Calculations on the (10-10) surface of TaMoN2 (P-3m1) (10.0 Å film) with PET-OMAD-S (machine-learned potential) yield a γ<sub>surf</sub> of 1.94 J/m².

With r2SCAN, we obtain for the (010) surface of BeCd4Se2Te3 (Cm) (4.3 Å film) a γ<sub>surf</sub> of 0.24 J/m².

Calculations on the (10-10) face of wurtzite AlP (P6<sub>3</sub>mc, #186) (16.7-Å-thick slab) with PBEsol yield a γ<sub>surf</sub> of 0.88 J/m².

Calculations on the (110) face of tetragonal Ta<sub>2</sub>V<sub>3</sub>CN<sub>4</sub> (I4/mmm, #139) (8.4-Å-thick slab) with PET-MAD-S 1.6 (machine-learned potential) yield a γ<sub>surf</sub> of 1.03 J/m².

With PBEsol+D3(BJ), we obtain for the (11-20) face of α-NaAlO<sub>2</sub> (7.2-Å-thick slab) (remark: doubtful: it includes the strain energy of another functional's geometry) a γ<sub>surf</sub> of 2.28 J/m².

Calculations on the (001) surface of Pt3Pd2 (C2/m) (13.1 Å film) with PBEsol yield a γ<sub>surf</sub> of 2.03 J/m².

With PET-OMat-S (machine-learned potential), we obtain for the (11-20) surface of PbSnTe2 (R-3m) (9.0 Å film) a γ<sub>surf</sub> of 0.18 J/m².

With r2SCAN, we obtain for the (110) face of tetragonal La<sub>3</sub>PTe<sub>2</sub> (I4/mmm, #139) (9.5-Å-thick slab) (remark: doubtful: it includes the strain energy of another functional's geometry) a γ<sub>surf</sub> of 0.45 J/m².